Calculated properties

Calculations on MnFe3BTe2Cl2 (P3m1) with r2SCAN meta-GGA (remark: the magnetic order is undecided) yield a magnetic moment of 0.17 μB per atom.
Calculations on rhombohedral In2LiRbF6 (R3m, #160) with r2SCAN+rVV10 yield a magnetic moment of 0.00 μB per atom.
Calculations on orthorhombic Rb4SO4Te (Pmc2_1, #26) with HSE06 hybrid DFT yield a magnetic moment of 0.00 μB per atom.
Calculations on hcp Al (P63/mmc) with r2SCAN meta-GGA yield a magnetic moment of 0.00 μB per atom.
With r2SCAN meta-GGA, we obtain for orthorhombic Sn2K6SiS9 (Pnma, #62) a magnetic moment of 0.00 μB per atom.
With r2SCAN+rVV10, we obtain for K5TlBi4S10 (R-3m) a magnetic moment of 0.00 μB per atom.
Calculations on rhombohedral Si2O7B2 (R-3, #148) with r2SCAN meta-GGA yield a magnetic moment of 0.00 μB per atom.
With r2SCAN meta-GGA, we obtain for cubic Re7Pa4Ge6 (Im-3m, #229) a magnetic moment of 0.00 μB per atom.
With r2SCAN meta-GGA, we obtain for rhombohedral Mo2HfO8 (R-3, #148) a magnetic moment of 0.00 μB per atom.
Calculations on CsBaLa32As30 (P422) with r2SCAN meta-GGA yield a magnetic moment of 0.00 μB per atom.
Calculations on monoclinic Sn4Cd2Cu8GdLiSe4S12 (Pm, #6) with r2SCAN meta-GGA (remark: the magnetic order is undecided) yield a magnetic moment of 0.22 μB per atom.
With r2SCAN+rVV10, we obtain for monoclinic AlAsS3 (C2/m, #12) a magnetic moment of 0.00 μB per atom.
Calculations on tetragonal NbSiSb (P4/nmm, #129) with r2SCAN meta-GGA yield a magnetic moment of 0.00 μB per atom.
Calculations on monoclinic Ti24ZnCu3Se48I (Pm, #6) with r2SCAN+rVV10 yield a magnetic moment of 0.00 μB per atom.
With r2SCAN meta-GGA, we obtain for tetragonal HfSc2Au2Ba4O8 (I4/mmm, #139) a magnetic moment of 0.00 μB per atom.
With rev-vdW-DF2, we obtain for orthorhombic PtNaAsS2 (Pca2_1, #29) a magnetic moment of 0.00 μB per atom.